Q: What does EV93 give for the point defect Sb(Ge) (8-fold site) in Co7Ge3Si [#156] (dopant: Sb, 8.33%)?
A: The density of states within about 0.4 eV of the Fermi level is 1.084 states/eV per atom, the spin polarisation near the Fermi level is -35.79 %, the net spin moment of the cell is 15.7 μB and the largest spin moment on one atom is 1.217 μB.

Q: What does HSE06 hybrid DFT give for MgInBi [Pnma]?
A: The density of states within about 0.4 eV of the Fermi level is 0.193 states/eV per atom.

Task: estimate the GGA-PBEsol result for the point defect Al(Ni) in FePtNi2 [#123] (1 out of 16).
Answer: density of states within about 0.4 eV of the Fermi level 0.945 states/eV per atom, spin polarisation near the Fermi level -56.34 %, net spin moment of the cell 36.64 μB and largest spin moment on one atom 3.033 μB

Task: estimate the vdW-DF3-opt2 result for Hg substituting for Au (site 1 of 4) in Mg2Au9Zn [P4/mmm] (1 in 18) (remark: doubtful).
Answer: density of states within about 0.4 eV of the Fermi level 0.287 states/eV per atom

Task: estimate the rVV10 result for the point defect Bi(Mo) (site 2 of 2) in Mo3VS6Se2 [#187] (1 out of 9) (remark: doubtful: the moment doesn't fit the electron count, so bands are partly filled on this k-mesh).
Answer: density of states within about 0.4 eV of the Fermi level 0.214 states/eV per atom, spin polarisation near the Fermi level -11.62 %, net spin moment of the cell 2.891 μB and largest spin moment on one atom 0.931 μB

Task: estimate the vdW-DF2 result for the neutral point defect V(Zr) in HfZrN2 [#59] (32-atom simulation cell).
Answer: density of states within about 0.4 eV of the Fermi level 0.278 states/eV per atom

Q: What does HSE06 hybrid DFT give for the point defect W(Ti) (11-fold site) in omega-phase Ti (1 out of 48)?
A: The density of states within about 0.4 eV of the Fermi level is 0.691 states/eV per atom.

Q: What does BEEF-vdW give for β-Cr2N [#162]?
A: The density of states within about 0.4 eV of the Fermi level is 1.149 states/eV per atom.

Task: estimate the TM result for the neutral point defect V(N) (site 3 of 4) in Zr7TaC4N4 [#6] (32-atom simulation cell).
Answer: density of states within about 0.4 eV of the Fermi level 0.322 states/eV per atom

Task: estimate the r2SCAN meta-GGA result for the neutral point defect V(P) in La8SbP3Te4 [#166] (32-atom simulation cell).
Answer: density of states within about 0.4 eV of the Fermi level 0.493 states/eV per atom

Q: What does TM give for Fe substituting for Ga (site 1 of 2) in GaAl2N2As [P1] (1 in 8)?
A: The density of states within about 0.4 eV of the Fermi level is 0.077 states/eV per atom, the spin polarisation near the Fermi level is -14.50 %, the net spin moment of the cell is 3.589 μB and the largest spin moment on one atom is 3.213 μB.

Q: What does r²SCAN+rVV10 give for Pt6PdAl [P4/mmm]?
A: The density of states within about 0.4 eV of the Fermi level is 0.887 states/eV per atom.

Q: What does r²SCAN+SOC give for Mg5Pt3 [#140]?
A: The density of states within about 0.4 eV of the Fermi level is 0.350 states/eV per atom.

Task: estimate the HSE06 hybrid DFT result for Li substituting for Cu in Ca4Cu [Cc] (1 in 6).
Answer: density of states within about 0.4 eV of the Fermi level 0.752 states/eV per atom

Task: estimate the r2SCAN meta-GGA result for Ca3MgPd8 [Cm].
Answer: density of states within about 0.4 eV of the Fermi level 0.492 states/eV per atom

Q: What does r²SCAN-L give for the point defect Ti(Hf) (site 2 of 2) in Hf2Zr2WC5 [#160] (dopant: Ti, 25%)?
A: The density of states within about 0.4 eV of the Fermi level is 0.224 states/eV per atom.

Task: estimate the vdW-DF3-opt1 result for 1T-TiSe2 (remark: doubtful: the average over energy may be far from the value at the Fermi level itself, and can even change the other way).
Answer: density of states within about 0.4 eV of the Fermi level 0.362 states/eV per atom

Q: What does HSEsol give for Ag substituting for Pd in Sc4RhPd2Ga [R-3m] (1 in 8)?
A: The density of states within about 0.4 eV of the Fermi level is 0.430 states/eV per atom.

Q: What does r²SCAN+SOC give for Ca2Cu3NiAs4 [#115]?
A: The density of states within about 0.4 eV of the Fermi level is 0.383 states/eV per atom.

Task: estimate the HSE06 hybrid DFT result for SnPd7Te8 [#8] (well-separated dopants).
Answer: density of states within about 0.4 eV of the Fermi level 0.457 states/eV per atom

Task: estimate the r2SCAN meta-GGA result for the point defect Ru(Zr) (8-fold site) in Mn5Si3-type Zr5Si3 (dopant: Ru, 5%).
Answer: density of states within about 0.4 eV of the Fermi level 0.549 states/eV per atom

Q: What does r²SCAN+D3(BJ)-ATM give for Y4PdGa12 [#229] (remark: doubtful)?
A: The density of states within about 0.4 eV of the Fermi level is 0.230 states/eV per atom.

Q: What does GGA-PBEsol give for K4Hf3TiS8 [#166]?
A: The density of states within about 0.4 eV of the Fermi level is 0.444 states/eV per atom and the energy of mixing from KHfS2 and KTiS2 in the R-3m structure is -5.973 meV/atom.

Task: estimate the GGA-PBEsol result for GdAl2Si2 [#164].
Answer: density of states within about 0.4 eV of the Fermi level 0.684 states/eV per atom, spin polarisation near the Fermi level -53.59 % and largest spin moment on one atom 6.962 μB